* 4H-carborundum (space group P6_3mc, #186), complex of P replacing C and a H interstitial, 4H polytype, charge +1, spin 1/2, on the hexagonal site of C, about Cs symmetry, nucleus: C with 4 Si at 1.86 to 1.90 Å, 4.8 Å from the atom with the most spin: DD-PBE0 on HSE06 geometries (remark: this charge is never the stable one) carbon-13 contact hyperfine coupling 13.1 MHz, anisotropic ¹³C HFC A_aniso (A∥ = A_iso + 2A_aniso) 2.75 MHz, spin density integrated over the atom's Voronoi cell 0.027 electrons